Calculated properties

compound; case; theory; remark; result
fluorinated m-ZrO2(-111) (18.0 F/nm²) with adsorbed CO2; molecular adsorption, coverage 0.75 nm⁻²; ωB97M-V//r2SCAN+rVV10; "not checked against measurements; the surface is metastable, as it has a lower form"; ΔE_ads (negative means binding) -0.40 eV
α-cristobalite SiO2(101) with 4.9 Si-CH3 per nm² and adsorbed N2H4; molecular adsorption, coverage 0.61 nm⁻²; r2SCAN+rVV10; not checked against measurements; ΔE_ads (negative means binding) -0.41 eV
fluorinated m-HfO2(-111) (18.3 F/nm²) with adsorbed H2S; molecular adsorption, coverage 0.76 nm⁻²; r2SCAN+rVV10 in VASP; "not checked against measurements; the surface is metastable, as it has a lower form; a bond of the surface opens"; ΔE_ads (negative means binding) -0.70 eV
ZrCl4 adsorbed on bare Ta(110); coverage 0.81 per nm², intact; r2SCAN+rVV10; "this method missed its lab check; partly dissociated, with a bond stretched by over 18%"; ΔE_ads (negative means binding) -4.00 eV
HNMe2 adsorbed on Ru(0001), with a full layer of H in fcc hollows; molecular adsorption, coverage 0.99 nm⁻²; r2SCAN+rVV10; not checked against measurements; ΔE_ads (negative means binding) -0.67 eV
CO2/β-Si3N4(0001) with 6.0 NH2 and 6.0 NH per nm²; molecular adsorption, coverage 0.67 nm⁻²; HSE06-D3//r2SCAN+rVV10; not checked against measurements; ΔE_ads (negative means binding) -0.26 eV
RuF3/Al-terminated RuAl(100) with an I precoverage of 4.7 nm⁻²; simulation cell of 1.07 nm² in the surface plane; r2SCAN+rVV10//rev-vdW-DF2; the same calculation in rev-vdW-DF2 missed its lab check on clean surfaces; binding energy to the surface (negative if bound) -6.69 eV
MeSH adsorbed on 4H-SiC(0001), with one OH on each top Si atom; molecular adsorption, coverage 1.02 nm⁻²; HSE06-D3//r2SCAN+rVV10; "not checked against measurements; an idealized termination"; ΔE_ads (negative means binding) -0.34 eV